Simulation summary

AlNbTi₂B₈ in P6/mmm; r2SCAN; reflectance (450 nm) 57 %; reflectance (550 nm) 57 %; reflectance (633 nm) 58 %; reflectance (650 nm) 58 %
Zn₂Ca₂I in P6₃/mmc; r²SCAN+rVV10; reflectance (450 nm) 40 %; reflectance (550 nm) 43 %; reflectance (633 nm) 54 %; reflectance (650 nm) 56 %
Cu₂ScGe₂ in P4/nmm; r2SCAN; reflectance (450 nm) 57 %; reflectance (550 nm) 59 %; reflectance (633 nm) 63 %; reflectance (650 nm) 63 %
In₃Ag₂NiY₃ in P-62m; r2SCAN; reflectance (450 nm) 45 %; reflectance (550 nm) 50 %; reflectance (633 nm) 56 %; reflectance (650 nm) 55 %